{"compound": "gaseous Mo(MeCp)(CO)(NO)", "method": "PW6B95-D3(BJ)//ωB97X-D3(BJ)", "ET − ES [kJ mol⁻¹]": 29.6}
{"compound": "gaseous Ni(SiH2Cl)(tmeda)Cl", "system": "tmeda: tetramethylethylenediamine", "method": "PBE0-D3(BJ)//ωB97X-D3(BJ)", "ET − ES [kJ mol⁻¹]": 8.2}